Crystal	Space group	System	Functional	Remark	Result
Pb4ZnS3Se2	I4mm	cell parameters taken from Pb4CdS3Se2	HSE06	-	calculated band gap 0.96 eV
ordered Si0.25Ge0.75	P-4m2	-	GFN1-xTB (tight binding)	-	lowest optical phonon at the zone centre (negative if imaginary) 70.91 cm⁻¹
Y2MnZrS6	R3	+0.8% biaxial strain parallel to (10-10)	PBEsol	-	magnetic moment 0.50 μB per atom
LiAgPb2Cl6	R3	-	r2SCAN	-	calculated smallest direct gap 3.761 eV
Li3PdGa2Al3	P-62m	-	PET-MAD-S 1.6 (machine-learned potential)	-	formation energy -0.43 eV per atom
Hf2MnIn	P4/mmm	-	AM05	without LO-TO splitting	highest zone-center phonon 194 cm⁻¹
ordered LiTaSe1.5S0.5	P3m1	-	PBEsol	-	elastic constant C13 40.95 GPa; elastic constant C33 116.8 GPa; elastic constant C44 48.09 GPa; Poisson's ratio (Hill average) 0.217; longitudinal speed of sound in a polycrystal 4.413 km/s; transverse speed of sound in a polycrystal 2.653 km/s
Nb2MnIr3	Cmmm	magnetic configuration: parallel	PBEsol	-	volume 14.5 Å³ per atom
SrAl2ZrO6	R32	cell parameters taken from BaAl2ZrO6	r2SCAN	-	calculated band gap 3.88 eV
NbMoCN	P3m1	-	r2SCAN	-	density of states within about 0.2 eV of the Fermi level 0.376 states/eV per atom
ordered MgYRh2Sn0.5Si1.5	C2/m	P-1 chemical order, 46% hetero-pairs	r2SCAN	-	density 6.628 g/cm³; mean distance to the nearest neighbour 2.574 Å; lattice constant a 13.46 Å; lattice constant b 8.513 Å; lattice constant c 9.956 Å; β of the conventional cell 132.4 °
ordered ZrNbAl0.5Ga0.5	P4mm	-	r2SCAN	-	density of states within about 0.4 eV of the Fermi level 0.828 states/eV per atom; energy relative to the P4/nmm order 1.394 meV/atom